DFT results

Formula  System  Functional  Remark  Result
fluorine incorporated in place of oxygen in the amorphous InGaZnO4 network  O site with d(O–Zn) = 1.96 Å and d(O–In) = 2.03, 2.08 Å in the defect-free cell, εF at CBM, μ = ½E(F2) and ½E(O2)  DD-PBE0  a learned potential made the glass; not checked against measurements; one site in one model  E_form, charge state +1 -0.53 eV
SiH2I adsorbed on the Si-terminated NbSi2(10-12) surface pre-covered by 16.3 F nm⁻²  1.53 nm² surface supercell  optB88-vdW//rev-vdW-DF2  the same calculation in rev-vdW-DF2 missed its lab check on clean surfaces; the surface itself rearranges; the layer rearranges into a higher form than its reference, and a lower one may exist; an adsorbed state may be short-lived; the layer has a lower arrangement that the search missed; may include a further rebuilding of the surface  formation energy (gas-phase references: SiH4, HI, H2) -0.56 eV
Hf on Ga's site near the interface of amorphous Al2O3 on amorphous InGa3Zn2O8  0.2 Å into the amorphous InGa3Zn2O8 from interface 1, at a site bonded to 4 O, Fermi level at the VBM of amorphous InGa3Zn2O8, against hcp Hf and α-Ga  DFT-r2SCAN  one site in one model; not checked against measurements  E_form(q = +1) -6.25 eV
H atom adsorbed on Ru(10-15) at a H precoverage of 11.8 nm⁻²  1.69 nm² surface supercell  optB88-vdW//rev-vdW-DF2  the same calculation in rev-vdW-DF2 missed its lab check on clean surfaces  E_form (ref. H2(g)) -0.21 eV
near-interface Ge vacancy, SiO2 on relaxed (001) Si0.25Ge0.75  4.7 Å into the Si0.25Ge0.75 from interface 2, site bonded to 3 Ge + 1 Si, EF at the Si0.25Ge0.75 VBM, vs. Ge  DFT-r2SCAN  one site in one model; includes a wider rearrangement of the stack; not checked against measurements  E_form(q = 0) 3.09 eV
HfH(cyclo[CCHCHCHCH])(NH) adsorbed on Hf/N-terminated HfN(100)  -  RPBE//rev-vdW-DF2  the same calculation in rev-vdW-DF2 missed its lab check  ΔEf [Hf(s), CH4(g), NH3(g), H2(g) reference] 3.89 eV
CHC on Ir(111) with 3.9 preadsorbed N atoms per nm²  1.03 nm² surface supercell  rev-vdW-DF2  this method missed its lab check on clean surfaces  ΔE_form (ref. CH4(g) and H2(g)) 3.06 eV; change in adsorption energy relative to the clean surface (positive = weaker binding) 0.55 eV
CH3O* on hfac-precovered Rh(111) (1.3 hfac/nm²)  1.57 nm² cell, hfac: hexafluoroacetylacetonate  rev-vdW-DF2  this method missed its lab check on clean surfaces  formation energy (gas-phase references: CH4, H2O, H2) 0.66 eV
interstitial oxygen near the interface between amorphous Al2O3 and the underlying amorphous SiO2  3.4 Å into the amorphous Al2O3 from interface 1, bonded to 1 O + 1 Si at charge +1, bonded to 2 Si at charge -2, Fermi level at the VBM of amorphous Al2O3, against O2 molecules  DFT-r2SCAN  one site in one model; includes a wider rearrangement of the stack; the defect moves or rebonds away from this site; not converged with the cell's size; an unsure charge correction; not checked against measurements  E_form(q = -2) 2.10 eV
OH adsorbed on Si-terminated MnP-type RhSi(011) (axes b < a < c) precovered with 12.6 Si per nm²  1.58 nm² cell  optB88-vdW//rev-vdW-DF2  the same calculation in rev-vdW-DF2 missed its lab check on clean surfaces; the surface itself rearranges; the layer rearranges into a higher form than its reference, and a lower one may exist; the search may have missed a lower arrangement of the layer  ΔE_form (ref. H2O(g) and H2(g)) -1.23 eV; change in adsorption energy relative to the clean surface (positive = weaker binding) 0.07 eV
SiH2Cl adsorbed on Si-terminated IrSi(011) (axes b < a < c) precovered with 5.1 F per nm²  1.57 nm² surface supercell  r2SCAN+rVV10//rev-vdW-DF2  the same calculation in rev-vdW-DF2 missed its lab check on clean surfaces  formation energy (gas-phase references: SiH4, HCl, H2) -2.23 eV; change in adsorption energy relative to the clean surface (positive = weaker binding) 0.47 eV
adsorbed SiH2CH3 on NiSi(111) (mixed Ni/Si termination, CO precoverage 8.6 nm⁻²)  1.16 nm² surface supercell  r2SCAN+rVV10//rev-vdW-DF2  the same calculation in rev-vdW-DF2 missed its lab check on clean surfaces; the surface itself rearranges; the layer rearranges into a higher form than its reference, and a lower one may exist  formation energy (gas-phase references: CH4, SiH4, H2) 0.09 eV; change in adsorption energy relative to the clean surface (positive = weaker binding) 0.89 eV
interstitial oxygen near the interface between amorphous HfO2 and the underlying amorphous InGaZnO4  on the a-InGaZnO4 side, 4.5 Å from interface 2, bonds: 2 O at charge +2, 1 In and 2 Zn at charge -2, Fermi level at the valence band maximum of a-InGaZnO4, chemical potential from O2 molecules  HISS  one site in one model; the defect moves or rebonds away from this site; not converged with the cell's size; its depth differs with its charge; not checked against measurements  E_form(q = -2) 5.86 eV
cyclo[CCH2CH2CHCCHCH2CH] adsorbed on Pt(111)  -  r2SCAN+rVV10//rev-vdW-DF2  the same calculation in rev-vdW-DF2 missed its lab check  ΔE_form (ref. CH4(g) and H2(g)) 7.43 eV
CH3NC(CH3)NCH adsorbed on the (100) facet of NiAl with Al as the terminating layer  -  rev-vdW-DF2  this method missed its lab check  formation energy (gas-phase references: CH4, NH3, H2) 2.89 eV
H atom on Ni-terminated δ-Ni2Si(100) with axes b < a < c and a precoverage of 6.7 I atoms nm⁻²  1.05 nm² surface supercell  rev-vdW-DF2  this method missed its lab check on clean surfaces  E_form (ref. H2(g)) -0.18 eV; change in adsorption energy relative to the clean surface (positive = weaker binding) 0.09 eV
CH2CC adsorbed on Al/Ru-terminated RuAl(110)  -  RPBE//rev-vdW-DF2  the same calculation in rev-vdW-DF2 missed its lab check  ΔE_form (ref. CH4(g) and H2(g)) 4.43 eV
interstitial C near the SiO2/4H-SiC interfaces on both polar faces (model 3)  5.0 Å into the amorphous SiO2 from interface 2, the C face, (000-1), of 4H-SiC against SiO2, bonded to 1 O + 1 Si at charge +2, bonded to 1 O + 2 Si at charge -2, Fermi level at the VBM of 4H-SiC, against graphite  DFT-r2SCAN  one site in one model; includes a wider rearrangement of the stack; not converged with the cell's size; not checked against measurements  E_form(q = +2) 4.61 eV
adsorbed SiH3SiH2SiH2 on CoSi(100) (mixed Co/Si termination, CO precoverage 3.4 nm⁻²)  1.17 nm² surface supercell  r2SCAN+rVV10//rev-vdW-DF2  the same calculation in rev-vdW-DF2 missed its lab check on clean surfaces; an adsorbate has partly split; the slab's lower magnetic state isn't used  ΔE_form (ref. SiH4(g) and H2(g)) -3.19 eV
CH3C(C)C(C)CH3 adsorbed on Ru/Si-terminated CsCl-type RuSi(110) precovered with 14.4 Si per nm²  0.97 nm² cell  rev-vdW-DF2  this method missed its lab check on clean surfaces; the surface itself rearranges; the layer rearranges into a higher form than its reference, and a lower one may exist  ΔE_form (ref. CH4(g) and H2(g)) 5.90 eV; change in adsorption energy relative to the clean surface (positive = weaker binding) -0.24 eV
SiI2CH2CHCH2 on Co/Si-terminated CoSi2(110)  -  r2SCAN+rVV10//rev-vdW-DF2  the same calculation in rev-vdW-DF2 missed its lab check; some starts fell apart, so it may be short-lived  formation energy ΔEf with respect to gaseous CH4, SiH4, HI and H2 -1.04 eV
F interstitial in amorphous In2O3  site where it relaxes to a fluoride ion in the -1 charge state, d(F–In) = 2.17, 2.19, 2.59 Å, EF = EC, μ_F = ½E(F2)  HISS  a learned potential made the glass; not checked against measurements; one site in one model  E_form, charge state -1 -3.18 eV
CF3C(O)CC(CF3)O adsorbed on Al/Cu-terminated η2-CuAl(001) (axes b < c < a)  -  r2SCAN+rVV10//rev-vdW-DF2  the same calculation in rev-vdW-DF2 missed its lab check  formation energy ΔEf with respect to gaseous H2O, CH4, HF and H2 8.30 eV
Al(N(CH3)2) adsorbed on Al/Rh-terminated RhAl(110) precovered with 15.8 Al per nm²  1.01 nm² cell  r2SCAN+rVV10//rev-vdW-DF2  the same calculation in rev-vdW-DF2 missed its lab check on clean surfaces; the surface itself rearranges  ΔEf [Al(s), CH4(g), NH3(g), H2(g) reference] 1.45 eV; change in adsorption energy relative to the clean surface (positive = weaker binding) 1.38 eV
adsorbed CNH2 on the Mo–Si-terminated t-MoSi2(110) surface (t = tetragonal)  -  r2SCAN+rVV10//rev-vdW-DF2  the same calculation in rev-vdW-DF2 missed its lab check  formation energy (gas-phase references: CH4, NH3, H2) 0.85 eV
CH3C(CH2)(CH3)NH2 adsorbate on Co(0001)  -  rev-vdW-DF2  this method missed its lab check  formation energy (gas-phase references: CH4, NH3, H2) 2.11 eV
an O vacancy near the interface of HfSiO4 on Si(001)  4.0 Å into the amorphous HfSiO4 from interface 1, the upper (001) face of Si against HfSiO4, at a site bonded to 2 Hf + 1 Si, Fermi level at the VBM of Si, against O2 molecules  DFT-HSE06  one site in one model; not checked against measurements  E_form(q = +1) 4.91 eV; E_form(q = 0) 5.84 eV
CH3CHCHC on the θ-CuAl2(101) surface terminated by Al and Cu  -  rev-vdW-DF2  this method missed its lab check  ΔE_form (ref. CH4(g) and H2(g)) 4.31 eV
interstitial O near the interface of a-SiO2 on a-InGaZnO4 (interface model 2)  1.1 Å deep in a-SiO2 from interface 2, 1 In + 1 O bonded in charge state +1, 3 In bonded in charge state -2, EF = VBM of amorphous InGaZnO4, O2-molecule chemical potential  HISS  one site in one model; the defect moves or rebonds away from this site; not checked against measurements  E_form(q = 0) 1.46 eV
missing oxygen atom near the interface of o-HfO2(100) on a-SiO2  4.5 Å into the orthorhombic HfO2 from interface 2, at a site bonded to 3 Hf, Fermi level at the VBM of orthorhombic HfO2, against O2 molecules  DFT-r2SCAN  one site in one model; not checked against measurements  E_form(q = +2) 0.89 eV; E_form(q = +1) 3.64 eV; E_form(q = 0) 6.93 eV; E_form(q = -1) 11.40 eV; E_form(q = -2) 15.92 eV
atomic H adsorbed on Si-terminated PtSi(011) (axes b < a < c) precovered with 17.7 Pt per nm²  1.58 nm² cell  RPBE//rev-vdW-DF2  the same calculation in rev-vdW-DF2 missed its lab check on clean surfaces  E_form (ref. H2(g)) -0.32 eV; change in adsorption energy relative to the clean surface (positive = weaker binding) 0.28 eV
interstitial H near the SiO2/Si0.75Ge0.25(110) interface, with Si0.75Ge0.25 strained to match Si  0.3 Å into the Si0.75Ge0.25 from interface 1, bonded to 2 Si at charge +1, bonded to 1 Si at charge -1, Fermi level at the VBM of Si0.75Ge0.25, against H2 molecules  DFT-r2SCAN  one site in one model; its rebonding leaves an atom further out short of a bond; not checked against measurements  E_form(q = 0) 1.42 eV